Calculated properties

| crystal | space group | case | functional | remark | defect formation energy [eV] |
|---|---|---|---|---|---|
| MgPdZr | P31m, trigonal | neutral Pd antisite on the Mg site ($\mathrm{Pd_{Mg}}$), 27-atom cell, chemical potentials of the pure elements | mBEEF | doubtful: it includes the strain energy of another functional's geometry | -0.80 |
| Pd$_3$Pt$_4$Si$_8$Ti | Pm, monoclinic | neutral Si vacancy ($\mathrm{V_{Si}}$) (site 7 of 8), 32-atom cell, chemical potentials of the pure elements | optPBE-vdW | doubtful: it includes the strain energy of another functional's geometry | 0.78 |